DFT results

tetragonal Rb₂CdGeSe₄ (space group #82) by MS-B86bl => onset of strong absorption (10 per μm) 2.619 eV, reflectance at 589 nm 20.58 %, refractive index at 589 nm 2.659, extinction coefficient at 589 nm 0.058, refractive index at 193 nm 1.813, extinction coefficient at 193 nm 1.583
Rb2TeO2F4 (space group I4/m), -2.25% uniaxial strain along [100] by DD-r2SCANH => onset of strong absorption (10 per μm) 9.606 eV, reflectance at 589 nm 2.854 %, refractive index at 589 nm 1.407, extinction coefficient at 589 nm 0.000, refractive index at 193 nm 1.463, extinction coefficient at 193 nm 0.000
cubic perovskite PbSnO3 (space group Pm-3m) by GW (G₀W₀@r2SCAN) => onset of strong absorption (10 per μm) 4.636 eV, reflectance at 589 nm 15.51 %, refractive index at 589 nm 2.299, extinction coefficient at 589 nm 0.000, refractive index at 193 nm 2.073, extinction coefficient at 193 nm 1.343
tetragonal CdHgTiSe₄ (space group #82) by r2SCAN meta-GGA => onset of strong absorption (10 per μm) 1.896 eV, reflectance at 589 nm 36.17 %, refractive index at 589 nm 3.783, extinction coefficient at 589 nm 0.910, refractive index at 193 nm 1.860, extinction coefficient at 193 nm 1.321
body-centered cubic silver orthophosphate, +2.25% (001) biaxial strain by BEEF-vdW => onset of strong absorption (10 per μm) 3.482 eV, reflectance at 589 nm 13.77 %, refractive index at 589 nm 2.164, extinction coefficient at 589 nm 0.161, refractive index at 193 nm 1.584, extinction coefficient at 193 nm 1.015 [measured: unstrained Ag3PO4 (cubic H2_1, P-43n): refractive index = 1.975 (at 589 nm)]
monoclinic ZnCdNbN₃ (space group #8) by r2SCAN meta-GGA => onset of strong absorption (10 per μm) 3.018 eV, reflectance at 589 nm 24.09 %, refractive index at 589 nm 2.928, extinction coefficient at 589 nm 0.000, refractive index at 193 nm 2.137, extinction coefficient at 193 nm 1.811
O3-NaScO₂ by HSE06 hybrid DFT => onset of strong absorption (10 per μm) 6.577 eV, reflectance at 589 nm 8.353 %, refractive index at 589 nm 1.813, extinction coefficient at 589 nm 0.000, refractive index at 193 nm 2.493, extinction coefficient at 193 nm 0.015
orthorhombic zinc metatitanate (space group #62) by HSE06 hybrid DFT => onset of strong absorption (10 per μm) 4.069 eV, reflectance at 589 nm 17.55 %, refractive index at 589 nm 2.442, extinction coefficient at 589 nm 0.000, refractive index at 193 nm 1.769, extinction coefficient at 193 nm 1.187
monoclinic ZrPtS₃Se (space group #6) by r2SCAN+rVV10 => onset of strong absorption (10 per μm) 1.598 eV, reflectance at 589 nm 40.60 %, refractive index at 589 nm 4.013, extinction coefficient at 589 nm 1.376, refractive index at 193 nm 1.569, extinction coefficient at 193 nm 1.749
tetragonal Pb₅S₂SeTe₂ (space group #107) by GW (G₀W₀@r2SCAN) (remark: doubtful) => onset of strong absorption (10 per μm) 1.522 eV
Pb4CdSe5 (space group I4/mmm) by HSE06 hybrid DFT => onset of strong absorption (10 per μm) 1.912 eV, reflectance at 589 nm 45.89 %, refractive index at 589 nm 5.053, extinction coefficient at 589 nm 0.846, refractive index at 193 nm 0.970, extinction coefficient at 193 nm 1.585
monoclinic Pd₂GeS₆ (space group #12) by HSE06+D3(BJ) => onset of strong absorption (10 per μm) 1.755 eV, reflectance at 589 nm 45.55 %, refractive index at 589 nm 4.756, extinction coefficient at 589 nm 1.345, refractive index at 193 nm 1.851, extinction coefficient at 193 nm 1.110
chalcopyrite copper gallium selenide (space group #122), +0.8% (110) biaxial strain by HSE06 hybrid DFT => onset of strong absorption (10 per μm) 2.703 eV, reflectance at 589 nm 23.82 %, refractive index at 589 nm 2.897, extinction coefficient at 589 nm 0.157, refractive index at 193 nm 2.408, extinction coefficient at 193 nm 1.709 [measured: unstrained CuGaSe2 (chalcopyrite, I-42d): refractive index = 2.8]
Ba2In2O5 (space group C2/m) by DFT (PBEsol) => onset of strong absorption (10 per μm) 3.054 eV, reflectance at 589 nm 16.56 %, refractive index at 589 nm 2.358, extinction coefficient at 589 nm 0.164, refractive index at 193 nm 2.024, extinction coefficient at 193 nm 0.946
tetragonal Bi₂VAsO₈ (space group #82) by r2SCAN0 => onset of strong absorption (10 per μm) 4.720 eV, reflectance at 589 nm 14.59 %, refractive index at 589 nm 2.236, extinction coefficient at 589 nm 0.000, refractive index at 193 nm 2.788, extinction coefficient at 193 nm 0.936
ZnTa2O6 (space group P42/mnm), +1.5% biaxial strain in the (100) plane by DFT (PBEsol) => onset of strong absorption (10 per μm) 3.422 eV, reflectance at 589 nm 19.68 %, refractive index at 589 nm 2.595, extinction coefficient at 589 nm 0.000, refractive index at 193 nm 1.597
rhombohedral PbGe₃Te₄ (space group #160) by DFT (PBEsol) => onset of strong absorption (10 per μm) 0.966 eV, reflectance at 589 nm 68.07 %, refractive index at 589 nm 4.564, extinction coefficient at 589 nm 5.121, refractive index at 193 nm 1.024, extinction coefficient at 193 nm 1.903
orthorhombic IrAsTe (space group #29), -0.75% [010] uniaxial strain by r2SCAN meta-GGA => onset of strong absorption (10 per μm) 1.932 eV, reflectance at 589 nm 47.63 %, refractive index at 589 nm 5.336, extinction coefficient at 589 nm 0.780, refractive index at 193 nm 1.619, extinction coefficient at 193 nm 2.661
monoclinic Sr₄CaSnS₆ (space group #12) by r2SCAN meta-GGA => onset of strong absorption (10 per μm) 3.265 eV, reflectance at 589 nm 19.04 %, refractive index at 589 nm 2.549, extinction coefficient at 589 nm 0.000, refractive index at 193 nm 1.889, extinction coefficient at 193 nm 1.261
rhombohedral GaAl₄P₄As (space group #160), +2.4% [0001]/[11-20] shear strain by DFT (PBEsol) => onset of strong absorption (10 per μm) 2.928 eV, reflectance at 589 nm 31.44 %, refractive index at 589 nm 3.552, extinction coefficient at 589 nm 0.045, refractive index at 193 nm 1.212, extinction coefficient at 193 nm 2.777
triclinic LaY₅Sc₂O₁₂ (space group #1), under 9 GPa pressure by r2SCAN meta-GGA => onset of strong absorption (10 per μm) 5.541 eV, reflectance at 589 nm 11.58 %, refractive index at 589 nm 2.032, extinction coefficient at 589 nm 0.000, refractive index at 193 nm 2.738, extinction coefficient at 193 nm 0.687
monoclinic hafnium triselenide (space group #11), -1% (001) biaxial strain by r2SCAN+D3(BJ) => onset of strong absorption (10 per μm) 1.708 eV, reflectance at 589 nm 33.89 %, refractive index at 589 nm 3.513, extinction coefficient at 589 nm 0.943, refractive index at 193 nm 1.870, extinction coefficient at 193 nm 2.171
monoclinic Cd₅Be₃S₇Te (space group #8) by r2SCAN meta-GGA => onset of strong absorption (10 per μm) 3.383 eV, reflectance at 589 nm 19.94 %, refractive index at 589 nm 2.612, extinction coefficient at 589 nm 0.050, refractive index at 193 nm 2.490, extinction coefficient at 193 nm 1.696
monoclinic MgPbHg₆Se₈ (space group #6) by DFT (PBEsol) => onset of strong absorption (10 per μm) 1.520 eV, reflectance at 589 nm 31.09 %, refractive index at 589 nm 3.254, extinction coefficient at 589 nm 0.889, refractive index at 193 nm 1.889, extinction coefficient at 193 nm 1.893
ScInC3N6 (space group Cm) by DFT (PBEsol) => onset of strong absorption (10 per μm) 2.588 eV, reflectance at 589 nm 23.44 %, refractive index at 589 nm 2.849, extinction coefficient at 589 nm 0.266, refractive index at 193 nm 2.023, extinction coefficient at 193 nm 1.327
CuAu-ordered CuInS2 (space group P-4m2), +1.6% biaxial strain in the (001) plane, other dimensions held by GW (G₀W₀@HSE06) => onset of strong absorption (10 per μm) 2.231 eV, reflectance at 589 nm 23.75 %, refractive index at 589 nm 2.834, extinction coefficient at 589 nm 0.411, refractive index at 193 nm 2.531, extinction coefficient at 193 nm 1.546 [measured: unstrained CuInS2 (chalcopyrite, I-42d): refractive index = 2.6]
rhombohedral MgTiCl₆ (space group #148) by DFT (PBEsol) => onset of strong absorption (10 per μm) 2.117 eV, reflectance at 589 nm 31.16 %, refractive index at 589 nm 3.473, extinction coefficient at 589 nm 0.415, refractive index at 193 nm 1.663, extinction coefficient at 193 nm 0.896
SrPbSn2O6 (space group I-42m), +3% biaxial strain in the (100) plane by r2SCANh => onset of strong absorption (10 per μm) 4.312 eV, reflectance at 589 nm 13.55 %, refractive index at 589 nm 2.165, extinction coefficient at 589 nm 0.000, refractive index at 193 nm 2.273, extinction coefficient at 193 nm 1.074
trigonal Li₂AgF₃ (space group #164), under 3 GPa pressure by r2SCANh => onset of strong absorption (10 per μm) 5.271 eV, reflectance at 589 nm 6.244 %, refractive index at 589 nm 1.666, extinction coefficient at 589 nm 0.000, refractive index at 193 nm 1.785, extinction coefficient at 193 nm 0.618
LiLuCl4 (space group I41/a) by DFT (PBEsol) => onset of strong absorption (10 per μm) 5.073 eV, reflectance at 589 nm 11.91 %, refractive index at 589 nm 2.054, extinction coefficient at 589 nm 0.000, refractive index at 193 nm 2.759, extinction coefficient at 193 nm 1.069
monoclinic Sc₂AlNbO₇ (space group #12), C2/m-ordered, unlike-pair fraction 0% by DFT (PBEsol) => onset of strong absorption (10 per μm) 4.154 eV, reflectance at 589 nm 13.55 %, refractive index at 589 nm 2.164, extinction coefficient at 589 nm 0.035, refractive index at 193 nm 2.310, extinction coefficient at 193 nm 1.059
stannite Cu2ZnSiS4 (space group I-42m) by DFT (PBEsol) => onset of strong absorption (10 per μm) 2.482 eV, reflectance at 589 nm 28.36 %, refractive index at 589 nm 3.263, extinction coefficient at 589 nm 0.218, refractive index at 193 nm 2.520, extinction coefficient at 193 nm 1.875